Pb2TiSnO6 (space group Pmm2) (-0.75% biaxial strain in the (100) plane) was studied in MACE-MPA-0 (machine-learned potential), where its elastic strain energy equals 0.915 meV per atom and its direction-averaged in-plane stress σip (positive for tension) equals -1.437 GPa.